According to r2SCAN+rVV10, the etch step (*O)3Si(OSi(CH3)3) + HF(g) → (*O)3SiF + Si(CH3)3(OH)(g) (HF replacing OSi(CH3)3) on silylated a-SiO2 (OSiMe3: 2.1 nm⁻², OH: 2.1 nm⁻²) (at the Si that starts bonded to O at 1.59, O at 1.61, O at 1.65 and O at 1.65 Å, whose 1.59 Å bond breaks, 1.45 nm² cell) (remark: one patch of a glass that a learned potential made; one site of one small amorphous model) has a highest occupied level of the slab (before the step, relative to vacuum) of -7.00 eV, a lowest unoccupied level of the slab (before the step, relative to vacuum) of -1.40 eV, a highest occupied level of the slab (after the step, with any gaseous product gone, relative to vacuum) of -7.21 eV and a lowest unoccupied level of the slab (after the step, with any gaseous product gone, relative to vacuum) of -1.59 eV. According to TASK on r2SCAN geometries, W-doped SnO2 (P42/mnm, 3.12% of Sn sites substituted, 8.6×10²⁰ cm⁻³) (periodic array of neutral dopants, at the undoped r2SCAN lattice, no spin-orbit coupling) (remark: the same calculation in HSE06 missed its lab check; dopant states pin the Fermi level, so the carrier count is an estimate) has a rise of the absorption edge (undoped host with as many electrons in rigid bands) of 0.908 eV, an optical effective mass (undoped host with as many electrons in rigid bands) of 0.353 m_e and a unscreened plasma energy (undoped host with as many electrons in rigid bands) of 1.43 eV. According to r2SCAN+rVV10, an N dangling bond (backed by two Si) near the interface of Si3N4 on the polar faces of GaN (5.5 Å into the amorphous Si3N4 from interface 1, the Ga face, (0001), of GaN against Si3N4, total charge 0, reaction: N• + H2 → N-H + H) (remark: one path at one site in one model; the released atom ends up bonded, not free; not checked against measurements) has an energy of the transition state relative to the neutral dangling bond alone and H2 in the gas of 1.01 eV, an energy of the final state relative to the neutral dangling bond alone and H2 in the gas of -0.06 eV and a reaction energy from separated reactants to separated products of -0.02 eV. At the HSE06 ΔSCF on r2SCAN+rVV10 geometries level, a Cl atom (in Cl2Ti; bonded to Ti; one of 2 alike) of the adsorbed product of the step O-H* + O-TiCl3* → (O)2TiCl2* + HCl (earlier: TiCl4 binds at O-H and loses Cl as HCl) on hydroxylated (0001) surface of α-Al2O3 with a bridging OH density of 15.3 nm⁻² (coverage 0.73 per nm²) (remark: its lab check passed, but had no case like this; the product may have lower forms) shows a core-level Cl 2p3/2 binding energy (from the vacuum level of the adsorbate-free surface, calibrated to one measured line) of 202.38 eV. At the hybrid DFT (HSE06) level, N on O's site in InGaZnO4 [P2/m] (with its cations ordered, on the O site with 2 Ga + 2 Zn neighbours at a mean 2.03 Å, net spin 2 μB at charge +1 and 1 μB at charge 0, in a metastable form at charge +1) (remark: one charge is never the lowest (negative U); such energies were too low in their lab check) shows a vertical emission energy if radiative (electron capture at charge +1) of 1.87 eV and a vertical photoionization energy (hole release from charge +1) of 1.15 eV. At the DFT (r2SCAN) level, InGaZnO4 (R3m) with H on 2.78% of the O sites (1.4×10²¹ cm⁻³) (crystal with Ga and Zn in separate layers, periodic array of neutral dopants, site beside 1 Ga and 3 Zn, at the undoped r2SCAN lattice, site symmetry m, no spin-orbit coupling) (remark: the same calculation in HSE06 missed its lab check) shows an optical effective mass along c (undoped host with as many electrons in rigid bands) of 0.519 m_e and an optical effective mass perpendicular to c (undoped host with as many electrons in rigid bands) of 0.444 m_e. At the hybrid DFT (HSE06) level, the complex formed by In on a lattice site and interstitial Fe in Si (charge +1, spin 2, about Cs symmetry, nucleus: Si with 4 Si at 2.34 to 2.40 Å and 1 Fe at 2.84 Å, 2.84 Å from the atom with the most spin, mean of 2 alike) shows a net spin on the atom (in its Voronoi cell) of -0.004 electrons, a net s spin on the atom (in its PAW sphere) of 0.002 electrons, a net p spin on the atom (in its PAW sphere) of -0.005 electrons and a net d spin on the atom (in its PAW sphere) of 0.003 electrons. At the r2SCAN+rVV10 on rescaled rev-vdW-DF2 geometries level, one Sb dopant at a first-layer Ru lattice site of the Ru(10-10) slab (remark: the same calculation in rev-vdW-DF2 missed its lab check on pure metals) shows a substitution energy (Sb taken from gaseous SbH3 minus 3/2 H2, Ru returned to solid Ru) of -3.52 eV and a segregation energy (from the like site 4.6 Å deep, negative if this site is favored) of -3.08 eV. According to r2SCAN+rVV10 with HSE06 band edges, F substituting for Se in α-GeSe [Pnma] (remark: this method missed its lab check) has a transition level above valence band (+1/-1) of 0.82 eV and a transition level below conduction band (+1/-1) of 0.53 eV. At the hybrid DFT (HSE06) level, Al on a lattice site in diamond (C) (charge +1, spin 1, about C3v symmetry, nucleus: C with 4 C at 1.53 to 1.54 Å, 3.73 Å from the atom with the most spin, mean of 6 alike) (remark: probably depends on the cell's size) shows an isotropic ¹³C hyperfine coupling a of 1.11 MHz, an axial ¹³C hyperfine coupling b (A∥ = a + 2b) of 0.94 MHz, a net spin on the atom (in its Voronoi cell) of 0.011 electrons, a net s spin on the atom (in its PAW sphere) of 0.001 electrons and a net p spin on the atom (in its PAW sphere) of 0.008 electrons. At the hybrid DFT (HSE06) level, the complex formed by B substituting for Si and interstitial H in sinoite (N2OSi2) (in its lowest form at each charge) (remark: not checked against measurements) shows a relaxation volume (charge 0) of -2.8 Å³, a slope of the formation energy with tensile biaxial strain in the (001) plane (charge 0) of -39 meV/% and a slope of the formation energy with tensile strain under uniaxial stress along [100] (charge 0) of -76 meV/%. At the PBE0-D3(BJ)/SMD//B3LYP-D4 level, the aqueous cleavage of the Si-N bond of SiF-NH at a corner of the cage Si4(NH)6, whose other corners bear H (a cluster model of silicon nitride) by water (3 further explicit waters, in pure water, associative path) (remark: this method missed its lab check; the change with temperature is unreliable; ωB97M-V's Si-N barriers are far below those from measured etch rates) shows a log10 of the Eyring rate per bond in s⁻¹ (80 °C, in pure water) of 1.3 and a log10 of the Eyring rate per bond in s⁻¹ (160 °C, in pure water) of 1.7. According to CCSD(T)//ωB97X-D3(BJ), the gas-phase EI fragmentation of GeH2(CO) giving [GeH2]⁺ (a loose complex of fragments) + CO + 2e⁻ (remark: not checked against measurements) has a thermochemical threshold energy at 0 K of 9.51 eV. According to DFT (PBEsol), oxygen-deficient Lu-doped rutile TiO2 (2 Ti-site Lu and 1 O vacancy in 8 f.u.) (lowest arrangement found, stress-free, space group Imm2, the ideal rutile cell's axes a ≤ b) (remark: not checked against measurements) has a lattice constant a of 4.705 Å, a lattice constant b of 4.705 Å, a lattice constant c of 3.096 Å, a volume per formula unit of 34.14 Å³ and a largest deviation of a cell angle from 90° of 5.1 degrees. At the a collision-limit estimate on ωB97M(2)//PBE0-D3(BJ) level, the gas-phase reaction SnMe(OH)3 → Sn(OH)3 + Me (remark: not checked against measurements) shows a log10 of an upper bound on the high-pressure rate constant in s⁻¹ (200 °C) of -14.0, a log10 of an upper bound on the high-pressure rate constant in s⁻¹ (300 °C) of -8.3 and a log10 of an upper bound on the high-pressure rate constant in s⁻¹ (400 °C) of -4.4. According to PBEsol on r2SCAN+rVV10 geometries, a freestanding (101)-oriented Hf0.5Zr0.5O2 thin film 8 cation layers thick, cut from the ferroelectric orthorhombic Pca2_1 phase (polar axis c, Hf and Zr in alternate planes, with 2 × (OH⁻ added on the positive face and H⁺ added on the negative face) per 37 Å² cell) (remark: not checked against measurements; includes the effect of the field from its faces' net charge; it may have no barrier to the lower form; only metastable) has an excess energy per surface area (mean of both faces, relative to the crystal and free H2O at 0 K) of 1.067 J/m², an energy relative to the bulk monoclinic (P21/c) phase and free H2O at 0 K of 361.7 meV per cation and an energy change from the bare film (per pair of charges put on the faces, taking up H2O, negative if favorable) of -1.756 eV. According to ωB97M-V without VV10//ωB97X-D3(BJ), gaseous Ni(OMe) (name: methoxonickel) has a dipole moment of 3.47 D. At the DFT-LDA level, perovskite SrTiO3 with 1 Zr for Ti in 4 formula units ((110) film at +2% biaxial strain, space group P1) (remark: not checked against measurements; for one orientation of the dopants) shows a strain energy relative to the stress-free cell of 38.8 meV per formula unit and a mean in-plane stress (positive if tensile) of 5.3 GPa. At the LDA on r2SCAN+rVV10 geometries level, a vacuum-separated HfO2 (100) slab containing 6 cation planes and constructed from the antipolar orthorhombic structure (space group Pbca) (indexed on a 10.0 × 5.2 × 5.0 Å cell, with 3 H2O taken up on each face per 26 Å² cell) (remark: not checked against measurements) shows an energy relative to the bulk monoclinic (P21/c) phase and free H2O at 0 K of -252.7 meV per cation and an energy of the crystal that it was cut from relative to the bulk monoclinic (P21/c) phase of 28.9 meV per cation. According to r2SCAN with HSE06 band edges, Si substituting for Mg in rutile F2Mg (remark: an unsure finite-size correction; the host's gap may be too narrow) has a transition level above valence band (+2/0) of 6.53 eV and a transition level below conduction band (+2/0) of 2.93 eV. According to ωB97X-D3(BJ), gaseous MoOFCl⁻ (doublet, anion of: chlorofluorooxomolybdenum) has a Mo-O distance of 1.671 Å, a Mo-F distance of 1.927 Å, a Mo-Cl distance of 2.344 Å, a Cl-Mo-F angle of 118 degrees, a Cl-Mo-O angle of 117 degrees and a F-Mo-O angle of 125 degrees. According to DFT (PBEsol), CuSn3Zr5 [P63/mcm] (r2SCAN structure) has a ballistic conductance per area (across the (0001) plane) of 0.545 ×10¹⁵ S/m², a ballistic conductance per area (across the (10-10) plane) of 0.245 ×10¹⁵ S/m², a ballistic conductance per area (across the (11-20) plane) of 0.246 ×10¹⁵ S/m² and a ballistic conductance per area (across the (10-11) plane) of 0.465 ×10¹⁵ S/m². According to optB88-vdW//rev-vdW-DF2, the reaction MoI4(g) + 6 SiH3Cl(g) → MoSi2(s) + SiI4(g) + 3 SiCl2(g) + 9 H2(g) (remark: this method missed its lab check, putting depositions too far uphill) has an electronic reaction energy of 1.12 eV, a reaction free energy with each gas at 1 bar (200 °C) of -2.35 eV, a reaction free energy with each gas at 1 bar (300 °C) of -2.98 eV and a reaction free energy with each gas at 1 bar (400 °C) of -3.63 eV. At the HSE06 (relaxed in HSE06) level, a single N-for-O substitution in an amorphous oxide with cation composition In:Ga:Zn = 10:1:1 (at an O site originally bonded to In at 2.15 Å, In at 2.15 Å, In at 2.21 Å, In at 2.21 Å) (remark: a learned potential made the glass; not checked against measurements, and a related check on crystals missed; one site in one model) shows a transition level below conduction band (+1/0) of 0.97 eV, a transition level below conduction band (0/-1) of 1.08 eV, a transition level above valence band (+1/-1) of 1.12 eV, a transition level above valence band (+1/0) of 1.18 eV and a transition level above valence band (0/-1) of 1.07 eV. At the HSE06 ΔSCF on r2SCAN+rVV10 geometries level, an N atom (in C6H18HfN3; bonded to 2 C and Hf; one of 2 alike) of the adsorbed product of the step O-H* + Hf(NMe2)4 → O-Hf(NMe2)3* + HNMe2 on hydroxylated β-Ga2O3(010) surface with 5.8 terminal and 5.8 bridging OH groups per nm² (coverage 0.73 per nm²) (remark: not checked against measurements; the product may have lower forms) shows a core-level N 1s binding-energy shift (relative to N bonded to 2 C and Hf in gaseous Hf(NMe2)4) of -0.90 eV. According to r2SCAN+rVV10, Ir_3 cluster on the clean NiAl(110) surface (lowest form found, unreacted with the surface) (remark: this method missed its lab check) has a binding energy per atom against isolated adatoms (positive if bound) of 0.46 eV, an energy to detach one atom as an isolated adatom of 0.95 eV, an energy per atom relative to the bulk metal of 1.42 eV and a binding energy per atom against free atoms (positive if bound) of 6.16 eV. According to ωB97M(2)//PBE0-D3(BJ), the gas-phase reaction W(CO)5(CNMe) → W(CO)5 + CNMe (CNMe: methyl isocyanide) (remark: this method missed its lab check) has a bond dissociation enthalpy at 298 K of 216.2 kJ/mol. At the ωB97X-D3(BJ) level, gaseous Si(O)Me⁻ (singlet, anion of: methyloxosilicon) shows a Hirshfeld charge on the Si atom of -0.10 e, a Hirshfeld charge on the O atom of -0.60 e and a Hirshfeld charge on the methyl ligand of -0.30 e. At the r2SCAN+rVV10 level, an Si2N• center near the Si3N4/Si(001) interface (3.3 Å into the amorphous Si3N4 from interface 1, total charge 0, reaction: N• + H2 → N-H + H) (remark: one path at one site in one model; an end point may not be fully relaxed; more than one step, with one saddle converged; not checked against measurements) shows a reverse barrier of 0.34 eV. At the optB88-vdW//rev-vdW-DF2 level, CH3OH* → CH3O* + H* on the Si-terminated CoSi2(111) surface (remark: the same calculation in rev-vdW-DF2 missed its lab check) shows an activation barrier from the adsorbed reactant of 0.35 eV and an energy of the transition state relative to the gas-phase reactant of -0.21 eV. According to ωB97X-D3(BJ), gaseous Ir(acac)(C4H6)⁻ (doublet, anion of: (acetylacetonato)(butadiene)iridium) has a Hirshfeld charge on the Ir atom of 0.23 e, a Hirshfeld charge on the acetylacetonato ligand of -0.89 e, a Hirshfeld charge on the butadiene ligand of -0.34 e, a Hirshfeld spin population on the Ir atom of 0.01, a Hirshfeld spin population on the acetylacetonato ligand of 0.97 and a Hirshfeld spin population on the butadiene ligand of 0.01. At the CCSD(T)//ωB97X-D3(BJ) level, the gas-phase dissociative ionization e⁻ + CrO2HEt → CrO2H⁺ (rearranged) + C2H5 + 2 e⁻ (remark: not checked against measurements; some of this molecule's thresholds have a large triples correction; spin-contaminated) shows a thermochemical threshold energy at 0 K of 10.30 eV.